DFT results

4H-SiC (P63mc), Ru on Si's site, in its lowest form at each charge
functional: DFT-r2SCAN
remark: not checked against measurements
relaxation volume (charge +1, Fermi level at the valence band top): 4.6 Å³
relaxation volume (charge +1, Fermi level at the conduction band bottom): 5.0 Å³
slope of the formation energy with tensile biaxial strain in the (001) plane (charge +1, Fermi level at the valence band top): -154 meV/%
slope of the formation energy with tensile strain under uniaxial stress along [100] (charge +1, Fermi level at the valence band top, minimum over orientations): -62 meV/%
slope of the formation energy with tensile strain under uniaxial stress along [100] (charge +1, Fermi level at the valence band top, maximum over orientations): -62 meV/%

AlN(10-10) surface with each top-layer Al capped by one NH2 and each top-layer N by one H, band of the N-H stretch of NH bonded to Al and Hf (one mode per cell) at the reacting site after the step N-H* + Hf(NMe2)4 → N-Hf(NMe2)3* + HNMe2, computational cell 0.9 nm² in area
functional: r2SCAN+rVV10
remark: noisy force constants; the product may have lower forms
harmonic wavenumber: 3401 cm-1
anharmonic wavenumber (Morse estimate): 3241 cm-1
harmonic wavenumber with D in place of H: 2481 cm-1

bare Si(100), with buckled dimers (p(2×2)), band of the rock of CH3 bonded to N (mixed with the rock of CH3 bonded to C; rock of CH2 bonded to C and N; the higher in wavenumber of 2 such; 3 modes per cell) at the reacting site after the step Hf(NEtMe)4 → Hf(NEtMe)3* + NEtMe*, 1.2 nm² cell
functional: r2SCAN+rVV10
remark: the product may have lower forms
harmonic wavenumber (intensity-weighted mean): 1223 cm-1

Ru(0001) surface with a 1/4 ML p(2×2) oxygen adlayer in hcp hollow sites, O atom (bonded to C, and to Ru of the surface; accepting an H bond from O) of intact adsorbed acetylacetone (enol), 0.99 nm⁻² coverage
functional: PBEsol ΔSCF on r2SCAN+rVV10 geometries
remark: its lab check passed, but had no case like this
core-level O 1s binding energy (from the Fermi level, calibrated to one measured line): 531.58 eV

amorphous SiO2 with 4.1 OH per 100 Å² of surface, bis(cyclopentadienyl)ruthenium adsorbed on a full inhibitor layer of butylphosphonic acid (bound by BuPO3H2 + OH* → PC4H10O3* + H2O; 3.4 per nm²), less one molecule per cell,, surface cell area 1.45 nm², p = 10 Pa
functional: transition-state theory on ωB97M-V//r2SCAN+rVV10
remark: not checked against measurements; one patch of a glass that a learned potential made; the slab has a lower form; with estimated vibrations
log10 of the equilibrium fractional coverage by the intact molecule, ignoring reactions (250 °C): -3.1

OH- and H-passivated Ge(100)-2×1 (one of each per dimer, OH lining one side of the row and H the other), O atom (in ClMoO2; bonded to Mo; one of 2 alike) of the adsorbed product of the step O-H* + MoO2Cl2 → O-MoO2Cl* + HCl, 0.78 nm⁻² coverage
functional: r2SCAN on r2SCAN+rVV10 geometries
remark: the product may have lower forms; less sure, as electrons probably drifted into a level that the hole pulls down
Bader charge of O (with the core hole, counting its charge): -0.53 e
adsorbate's gain of Bader electrons with the core hole (which overstates the charge transfer): 0.41

amorphous Al2O3 with 7.2 OH per 100 Å² of surface, aniline adsorbed, 1.11 nm² of surface per supercell
functional: transition-state theory on rev-vdW-DF2//r2SCAN+rVV10
remark: not checked against measurements; one patch of a glass that a learned potential made; the slab has a lower form
Arrhenius activation energy of molecular desorption (250 °C): 1.19 eV
log10 of the rate constant of molecular desorption in s⁻¹ (150 °C): 3.9
log10 of the rate constant of molecular desorption in s⁻¹ (250 °C): 6.6
log10 of the rate constant of molecular desorption in s⁻¹ (350 °C): 8.4
log10 of the rate constant of molecular desorption in s⁻¹ (450 °C): 9.7

reaction BFBr(g) + e⁻ → BBr(g) + F⁻(g)
functional: PBE0-D3(BJ)//ωB97X-D3(BJ)
remark: not checked against measurements
thermochemical threshold energy at 0 K: 2.44 eV